Calculated properties

Compound & Case & Functional & Remark & Arrhenius activation energy for molecular desorption (250 °C) [eV] & log10 of the molecular desorption rate constant in s⁻¹ at 150 °C & log10 of the molecular desorption rate constant in s⁻¹ at 250 °C & log10 of the molecular desorption rate constant in s⁻¹ at 350 °C \\
\hline
methyl-terminated amorphous SiO$_2$ with residual OH (2.8 Si-CH$_3$ and 1.4 OH per nm²), a model of SiOCH & bis(acetylacetonato)dicarbonylruthenium adsorbed on a full inhibitor layer of (dimethylamino)trimethylsilane (bound by SiMe3(NMe2) + H* → SiC3H9* + C2H7N; 0.7 per nm²), lateral cell area: 1.45 nm² & transition-state theory on HSE06-D3(BJ)//r²SCAN+rVV10 & not checked against measurements; one patch of a glass that a learned potential made; the slab may have a lower form; with estimated vibrations & 0.97 & 7.1 & 9.3 & 10.8 \\